Computed values

The (100) facet of Cr$_{2}$As in No. 129 (5.2 Å film) was studied in PBEsol (remark: doubtful), where its magnetic moment per atom equals 1.33 μB/atom.
Within PBEsol, a tin dopant on a nickel site (SnNi) (site 1 of 2) in BaNi$_{4}$O$_{8}$ in No. 166 (1 in 8) is found to have a cell spin magnetic moment of 3.989 Bohr magnetons and a largest local magnetic moment (spin contribution) of 0.702 Bohr magnetons.